Computed values

formula  case  theory  remark  result
a-SiO2 with a surface OH coverage of 4.1 per nm²  reaction O-H* + Ru(EtCp)2 → O-Ru(EtCp)* + EtCpH (Ru(EtCp)2 = bis(ethylcyclopentadienyl)ruthenium) at a full inhibitor layer of 1,2,4-triazole (bound by triazole + OH* → C2H2N3* + H2O; 3.4 per nm²), less one molecule per cell,, 1.45 nm² cell, gas at 10 Pa  transition-state theory on rev-vdW-DF2//r2SCAN+rVV10  not checked against measurements; one patch of a glass that a learned potential made; the slab has a lower form; with estimated vibrations  activation energy of the reaction from the adsorbed state, from the local Arrhenius slope at 250 °C 2.20 eV; log10 k_fwd (k_fwd in s⁻¹, adsorbed reactant) at 250 °C -10.1; common logarithm of the rate coefficient for the reverse process (per second) at 250 °C 4.8; EA (Arrhenius) for volatile product desorption at 250 °C 1.09 eV; log10 of the desorption rate constant of the gaseous product in s⁻¹ at 250 °C 7.2; lg of the reactive collision probability at the surface at 250 °C -21.2
bare Ru(0001) slab  reaction RuCp2 → C10H9Ru* + H* (by C-H scission; RuCp2 = bis(cyclopentadienyl)ruthenium) at a full inhibitor layer of butylphosphonic acid (bound by BuPO3H2 → PC4H10O3* + ½ H2; 5.7 per nm²), 1.57 nm² cell, gas at 10 Pa  transition-state theory on optB88-vdW//r2SCAN+rVV10  not checked against measurements; a structure isn't fully relaxed; an inhibitor lifts off the surface, over an unknown barrier; from a constrained structure, not a true saddle; includes a rearrangement of the surface; the inhibitors move aside, over an unknown barrier; the reference layer relaxed to a lower form; with estimated vibrations  activation energy of the reaction from the adsorbed state, from the local Arrhenius slope at 250 °C 5.04 eV; log10 k_fwd (k_fwd in s⁻¹, adsorbed reactant) at 250 °C -36.5; lg of the reactive collision probability at the surface at 250 °C -45.9